crystal; space group; method; result; expt.
half-Heusler NbRuSb; F-43m; DFT (r2SCAN); "D_calc 8.97 g/cm³; energy above the convex hull of competing phases -215 meV/atom; cohesive energy per atom 5.62 eV per atom"; -
B1 TaC; -; DFT (r2SCAN); "D_calc 14.43 g/cm³; energy above the convex hull of competing phases -30 meV/atom; cohesive energy per atom 8.47 eV per atom; Fermi-level density of states 0.30 per eV per atom"; density = 14.33 g/cm³, cohesive energy = 1635 kJ/mol (B1)
tetragonal Pb3Mg4Na4; I-4m2; DFT (r2SCAN); "D_calc 4.72 g/cm³; cohesive energy per atom 1.97 eV per atom; Fermi-level density of states 0.104 per eV per atom"; -
Nb5Fe2Al13; I4/m; DFT-PBEsol; "D_calc 5.02 g/cm³; Fermi-level density of states 0.30 per eV per atom"; -
monoclinic Ga2Ge; P2/c; DFT (r2SCAN); "D_calc 5.70 g/cm³; energy above the convex hull of competing phases 29 meV/atom; cohesive energy per atom 3.16 eV per atom; Fermi-level density of states 0.12 per eV per atom"; -
MgMn7; Im-3m; DFT (r2SCAN); "D_calc 5.45 g/cm³; cohesive energy per atom 3.00 eV per atom; Fermi-level density of states 0.618 per eV per atom"; -
monoclinic WVSi2; Pm; DFT (r2SCAN); "D_calc 8.83 g/cm³; energy above the convex hull of competing phases 46 meV/atom; cohesive energy per atom 5.88 eV per atom; Fermi-level density of states 0.53 per eV per atom"; -
rhombohedral InNaPo2; R-3m; DFT (r2SCAN); "D_calc 6.97 g/cm³; energy above the convex hull of competing phases 72 meV/atom; cohesive energy per atom 2.47 eV per atom; Fermi-level density of states 0.11 per eV per atom"; -